DFT results

Task: estimate the GGA-PBEsol result for a neutral S monovacancy ($\mathrm{V_{S}}$) (site 4 of 4) in monoclinic HgZn$_3$S$_4$ (mercury zinc sulfide) (space group Pm) (32-atom supercell, referenced to the pure elements).
Answer: E$_{form}$ 1.4 eV